Simulation summary

Formula & Space group & Method & Remark & Formation energy [eV per atom] \\
\hline
Sc$_{2}$ZrAl$_{6}$ & P6/mmm & r2SCAN & - & -0.52 \\
Co$_{3}$Ni$_{2}$Ag & P$\bar{6}$m2 & BEEF-vdW & doubtful: it includes the strain energy of another functional's geometry & 0.18 \\
Ba$_{3}$Mg$_{6}$Cu$_{2}$AgIn$_{3}$ & Fmm2 & r2SCAN & doubtful: it includes the strain energy of another functional's geometry & -0.22 \\
Ca$_{3}$Tl$_{4}$Al$_{2}$ & C2/m & LDA & - & -0.37 \\